Formula; Functional; Remark; Splitting to the next level [meV]
GaAs doped with germanium to 1×10¹⁶ cm⁻³ and strained by +0.4%; VASP (r²SCAN); the next with an even envelope; 16.3
GaP doped with magnesium to 1.2×10¹⁶ cm⁻³ and strained by +0.45%; effective-mass theory with HSE06 parameters and dopant level; the next with an even envelope; 25.9